Crystal, Symmetry, Case, Theory, Result
TiPdTe4, "P-3m1, #164", "Pb on the Ti site, substitution level 1/4", r2SCAN+rVV10, mean density of states in a window of roughly ±0.4 eV centred on E_F 0.396 states/eV per atom
Y3Ir7Ni2, "C2/m, #12", "neutral Y vacancy (20-fold site), cell size N_atoms = 36", r2SCAN, mean density of states in a window of roughly ±0.4 eV centred on E_F 0.844 states/eV per atom
CoRhPtAl4, "C2/m, #12", -, PBEsol, mean density of states in a window of roughly ±0.4 eV centred on E_F 0.347 states/eV per atom; ΔE_mix vs. R-3m Co2PtAl4 and R-3m Rh2PtAl4 5.920 meV per atom
Ir8Pt, C2/m, -, r2SCAN, mean density of states in a window of roughly ±0.4 eV centred on E_F 0.957 states/eV per atom